Simulation summary

Formula  Space group  Case  Functional  Remark  Surface energy [J/m²]
In4GaAs4Sb(010) surface  Cm  4.3 Å thick film  r2SCAN+D3(BJ)-ATM  -  0.52
YAu6Al  C2/m  (010) surface, 8.6 Å film  HSE06  doubtful: it includes the strain energy of another functional's geometry  1.01
K3In2Br5(110) surface  I4/mmm  13.0 Å thick film  HSE06  -  0.07
NbRhPt3(001) surface  Cmcm  3.9 Å thick film  HSE06  doubtful: it includes the strain energy of another functional's geometry  2.37
Sr2PdZn(11-20) surface  R3m  6.6 Å thick film  HSE06  doubtful: it includes the strain energy of another functional's geometry  0.60
CsVSSe2(010) surface  P-1  13.1 Å thick film  HSE06  doubtful: the reference from which the result counts may be unsound  0.07
RhCu(001) surface  I41/amd  11.1 Å thick film  SevenNet-l3i5 (machine-learned potential)  -  1.59
NiCu2Zn3  P4/mmm  (110) surface, 5.6 Å film  MS1  doubtful: it includes the strain energy of another functional's geometry  1.52
KHBr2(11-20) surface  P63/mmc  7.7 Å thick film  HSE06  -  0.11
K2CdO2(010) surface  Pbcn  6.1 Å thick film  LDA  -  0.86
RbK2P  Fm-3m  (110) surface, 16.8 Å film  HSE06  -  0.27
BeCdSe2(100) surface  Pmn21  11.7 Å thick film  r2SCAN+SOC  doubtful: it includes the strain energy of another functional's geometry  0.32